DFT-HSE06 run on orthorhombic Mg2In4AlZnSn4 in I222, No. 23 finished: calculated energy gap = 0.00 eV
DFT (LDA) run on NbVO5 in P21/m finished: directional harmonic mean hole mass ⟨1/mh*⟩⁻¹ = 2.067 m₀
DFT-HSE06 run on Li2MgBr4 in Cmmm, Zn substituting for Mg, 1 in 8 finished: unit-cell edge length a = 7.823 Å, b-axis lattice constant = 11.04 Å, unit-cell parameter c = 3.858 Å, average nearest-neighbor distance at the 6-coordinate dopant site = 2.634 Å, relative change in mean atomic volume = -0.254 %
DFT-r2SCAN run on hexagonal MgAu6Ag in P-6m2, No. 187, neutral Au vacancy (site 2 of 2), 24-atom cell finished: mean density of states in a window of roughly ±0.4 eV centred on EF = 0.262 states/eV per atom
vdW-DF2 run on hexagonal Ti3Se4 in P63/m, No. 176, Cl incorporated on the Se sublattice (4-fold site), 1 in 16 finished: mean density of states in a window of roughly ±0.4 eV centred on EF = 0.695 states/eV per atom
DFT-PBEsol run on MnCo3 in I4/mmm (remark: doubtful) finished: lowest zone-center optical phonon frequency (negative if imaginary) = 180.9 cm^-1
DFT-PBEsol run on tetragonal Y2ZrAs3 in I4/mmm, No. 139, (110) surface, 11.3 Å film finished: mean density of states in a window of roughly ±0.2 eV centred on EF = 0.277 states/eV per atom
DFT-PBEsol run on L12 Ni3Si, (311) surface, 7.3 Å film finished: mean density of states in a window of roughly ±0.2 eV centred on EF = 0.935 states/eV per atom
DFT-PBEsol run on rhombohedral V2O3, Mg incorporated on the vanadium sublattice, 1 in 16 (remark: doubtful: the cell isn't fully relaxed) finished: mean density of states in a window of roughly ±0.4 eV centred on EF = 0.544 states/eV per atom, spin polarization around the Fermi energy = 30.52 %, net spin magnetic moment per cell = 15.95 μ_B, largest on-site spin moment = 0.971 μ_B
DFT-r2SCAN run on HfZr3Ti4N4 in Pm, neutral Zr interstitial, 24-atom cell, from the pure elements finished: formation enthalpy = 4.88 eV
DFT-HSE06 run on trigonal Ba3Hf2VO9 in P-3m1, No. 164, neutral O vacancy (next to 2 Hf), 30-atom cell finished: spin polarization around the Fermi energy = 95.63 %, net spin magnetic moment per cell = 4 μ_B, largest on-site spin moment = 1.559 μ_B
DFT-r2SCAN run on TiNb3 in Fm-3m, (110) surface, 9.2 Å film finished: average nearest-neighbor distance = 2.728 Å, geometric slab thickness excluding atomic radii = 6.912 Å, shortest nearest-neighbor distance = 2.669 Å
DFT-r2SCAN run on monoclinic Tl2CSe2S in Cc, No. 9 finished: directional harmonic mean hole mass ⟨1/mh*⟩⁻¹ = 1.232 m₀, E_mix (ref. Tl2CS3 and Tl2CSe3, both C2/c) = -4.336 meV atom⁻¹
DFT-PBEsol run on Ru3IrCu2Al6 in P4mm, neutral Cu-on-Ir antisite, 48-atom cell finished: mean density of states in a window of roughly ±0.4 eV centred on EF = 0.444 states/eV per atom
PBEsol+D3(BJ) run on Cd2Zn3S5 in C2, (100) surface, 17.6 Å film finished: E_vac − E_CBM = 4.59 eV
optPBE-vdW run on orthorhombic CaPb7Se8 in Fmm2, No. 42, close pair (remark: doubtful: it includes the strain energy of another functional's geometry) finished: pair binding energy (negative = bound) = -0.014 eV
HSEsol run on tetragonal WFe2Ni in I-4m2, No. 119, (100) surface, 3.6 Å film finished: magnetic moment = 1.34 μB per atom
DFT-PBEsol run on monoclinic HfS3 in P21/m, No. 11, Si incorporated on the S sublattice (site 3 of 3), 1 in 24 finished: net spin magnetic moment per cell = 1.978 μ_B, largest on-site spin moment = 0.882 μ_B
DFT-PBEsol run on La3NTe3 in C2/m, P substituting for Te (next to 5 La and 1 Te), 5.56% P finished: net spin magnetic moment per cell = 1 μ_B, largest on-site spin moment = 0.318 μ_B
DFT-PBEsol run on orthorhombic HgSe in Pmn21, No. 31, (110) surface, 7.8 Å film finished: E_vac − E_CBM = 4.60 eV
r2SCAN+D3(BJ) run on monoclinic Sn3O4 in P21/c, No. 14, ultrathin sheet, 2 layers finished: energy of cleavage = 0.39 J m-2
BEEF-vdW run on monoclinic Ti9Sc2Al25 in Cm, No. 8, close pair finished: mean density of states in a window of roughly ±0.4 eV centred on EF = 0.565 states/eV per atom
DFT-r2SCAN run on rhombohedral Ir4SbAs3S4 in R3, No. 146 finished: electron effective mass m* = 0.76 m₀
DFT-PBEsol run on Bi-I, substitutional Sn dopant, 1 in 32 (remark: doubtful) finished: mean density of states in a window of roughly ±0.4 eV centred on EF = 0.316 states/eV per atom
optB86b-vdW run on monoclinic Pt10GeSi4 in C2/m, No. 12 (remark: doubtful: it includes the strain energy of another functional's geometry) finished: formation energy = -0.60 eV per atom
DFT (LDA) run on trigonal NiAgBi2 in P-3m1, No. 164, (11-20) surface, 12.9 Å film finished: workfunction = 4.39 eV
DFT-r2SCAN run on monoclinic Cd2ZnTe3 in Cc, No. 9, (010) surface, 20.2 Å film finished: E_vac − E_CBM = 3.88 eV
DFT-r2SCAN run on hexagonal PdNiSn in P-62m, No. 189 finished: mean density of states in a window of roughly ±0.2 eV centred on EF = 0.293 states/eV per atom
DFT-PBEsol run on V4InC2Sb in P-6m2, Zn substituting for In, 1 in 4 finished: substitution energy E_sub = 0.14 eV
DFT-PBEsol run on Pb3Sn2Se5, (010) thin film, about 9 Å thick ({100} on the underlying cubic axes), with Mg for the outermost Sn finished: average nearest-neighbor distance = 2.870 Å, thickness d from the bottommost to the topmost atom = 6.027 Å, nearest-neighbor distance between a substituted site and the rest of the film = 2.679 Å
DFT-r2SCAN run on monoclinic CaCo5Zn7 in C2, No. 5, neutral Zn-on-Co antisite defect (next to 4 Co and 6 Zn), 26-atom cell finished: average displacement of first-nearest-neighbor atoms away from the defect site = 0.033 Å, maximum host-atom displacement = 0.086 Å
DFT-r2SCAN run on monoclinic RaAs3 in C2/m, No. 12, K incorporated on the Ra sublattice, 1 in 8 finished: substitution energy E_sub = 1.37 eV